Computed values

At the DFT (r2SCAN) level, Ca3PdBi2 (space group Pnma) shows a volume of 29.2 Å³/atom.
At the DFT (r2SCAN) level, Cu2CdGeTe3Se (space group Cm) shows a compression modulus of 54 GPa.
At the r2SCAN+rVV10 level, BiIn2S4 (space group Imma) shows a volume of 25.6 Å³/atom.
At the DFT (r2SCAN) level, Sr2AgIn3 (space group Cm) shows a theoretical energy gap of 0.00 eV.
At the r2SCAN+rVV10 level, the (210) surface plane of magnesium orthogermanate (space group Fd-3m) shows an E_surf of 2.13 J/m2.
According to DFT (r2SCAN), Dion–Jacobson CsBa2Nb3O10 has a ΔH_f of -3.05 eV atom⁻¹.
According to DFT (r2SCAN), La2Ni2Sn (space group Immm) has a theoretical energy gap of 0.00 eV.
At the DFT (r2SCAN) level, the (221) surface plane of Ta3Al2N (space group P4_132) shows an adsorption energy of intact H2O (r²SCAN) of -1.31 eV.
At the r2SCAN+rVV10 level, In2AlN3 (space group Cmc21) shows a volumetric mass density of 6.12 g cm⁻³, an energy relative to the most stable decomposition products of 8 meV atom⁻¹ and an E_coh of 4.56 eV atom⁻¹.
According to hybrid DFT (HSE06), Ba4Mo3O10 (space group P2_1) has a ΔH_f of -2.43 eV atom⁻¹.
According to HSEsol, Sc23MoSe24S24 (space group P1) has a theoretical energy gap of 1.91 eV.
According to DFT (r2SCAN), the (211) surface of TaMoB (space group P4/mbm) has an E_surf of 3.27 J/m2.
At the the study of a defect (r2SCAN+rVV10, against HSE06's band edges, with one trapped carrier's self-interaction removed) level, the point defect Ag_Cd in Mg2CdSeS2 (space group Cmc2_1) shows a defect formation energy E_f (E_F at midgap, most favorable chemical potentials) of 0.63 eV.
At the DFT (r2SCAN) level, TiCo2B4 (space group Immm) shows a volumetric mass density of 6.18 g cm⁻³, an energy relative to the most stable decomposition products of 60 meV atom⁻¹, an E_coh of 6.11 eV atom⁻¹ and a total density of states (TDOS) at E_F of 0.35 per eV per atom.
According to DFT (PBEsol), Ti4OsBi2 (space group I4/mcm) has a compression modulus of 96 GPa.
At the r2SCAN+rVV10 level, CeHf2N4 (space group Cmcm) shows a shear modulus of elasticity of 126 GPa and an elastic modulus of 318 GPa.
At the a search for surface states (r2SCAN) level, B20 ruthenium monosilicide (remark: may differ on a face or cut of like energy) shows a theoretical energy range of the band gap covered by surface states of 0.29 eV.
At the DFT (r2SCAN) level, Zr3IrS (space group Cmcm) shows a shear modulus of elasticity of 66 GPa and an elastic modulus of 171 GPa.
According to DD-RSH-CAM, as a correction to r2SCAN+rVV10, the (110) surface plane of AgMgGaTe3 (space group C222_1) (remark: about 0.4 eV more on a face of like energy) has a DD-RSH-CAM ionization potential of 5.49 eV and an EA (DD-RSH-CAM) of 3.13 eV.
At the DFT (r2SCAN) level, the (02-21) surface plane of K2Cd3SiP4 (space group P-3m1) shows an ionisation energy of 3.73 eV.
According to DFT (r2SCAN), fergusonite lanthanum orthoniobate has an energy of the self-trapped electron level below the conduction band edge of 1.70 eV, a stabilization energy due to electron self-trapping of 0.70 eV and a depth of the self-trapped electron level on Nb of 1.70 eV.
At the RPBE level, Ti2Ge3Si (space group C222_1) (compare: mixture) shows a RPBE equilibrium volume of 16.01 Å³/atom and a formation energy computed using the RPBE functional of -0.396 eV atom⁻¹.
According to r2SCAN+rVV10, Ca4TiSn3Si4O20 (space group P-1) has a compression modulus of 129 GPa.
At the r2SCAN, from the Fermi surface level, Hf2ZnAl5 (space group Pbam) shows a mean intraband plasma frequency of 5.31 eV.